Computed values

rev-vdW-DF2 gives an antiparallel bilayer of WS2 on MoS2 midway between AbA BaB and AbA CbC stacking (stacking listed bottom to top, anions in uppercase, strained to a common in-plane lattice constant, symmetric dual-gate doping, electronic temperature 300 K, fixed atomic positions) (remark: not checked against measurements) an electronic free energy relative to AbA BaB stacking with 3×10¹³ holes per cm² of 22.44 meV per unit cell, an electronic free energy relative to AbA BaB stacking with 1×10¹³ holes per cm² of 21.95 meV per unit cell, an electronic free energy relative to AbA BaB stacking with 0.3×10¹³ holes per cm² of 21.70 meV per unit cell, an electronic free energy relative to AbA BaB stacking with no carriers of 21.59 meV per unit cell, an electronic free energy relative to AbA BaB stacking with 0.3×10¹³ electrons per cm² of 21.60 meV per unit cell and an electronic free energy relative to AbA BaB stacking with 1×10¹³ electrons per cm² of 21.67 meV per unit cell.